| crystal | system | functional | remark | lower bound on log10(r_uptake on W(110) / r_uptake on Si₃N₄) at 150 °C | lower bound on log10(r_uptake on W(110) / r_uptake on Si₃N₄) at 250 °C | lower bound on log10(r_uptake on W(110) / r_uptake on Si₃N₄) at 350 °C | upper bound on log10 of the uptake-rate ratio, W(110) to Si₃N₄, at 150 °C | upper bound on log10 of the uptake-rate ratio, W(110) to Si₃N₄, at 250 °C | upper bound on log10 of the uptake-rate ratio, W(110) to Si₃N₄, at 350 °C |
|---|---|---|---|---|---|---|---|---|---|
| pristine W(110) compared with an amorphous Si₃N₄ surface carrying 4.3 NH₂ and 4.3 NH groups per nm² | initial uptake of trichloro(cyclopentadienyl)hafnium after the inhibitor aniline (100 Pa; a full layer wherever it stays), under 10 Pa of precursor | transition-state theory on rev-vdW-DF2//r2SCAN+rVV10 (no better than guessing on published processes) | this method missed its lab check on sticking probabilities; first steps on ideal surfaces, not a film's selectivity; one patch of a glass that a learned potential made; the limits are for a further step that takes 1 s or no time; the slab has a lower form; this approach missed its lab check on selectivity; uptake on W(110) may be too high | 0.1 | 0.4 | 0.6 | 2.1 | 3.0 | 3.6 |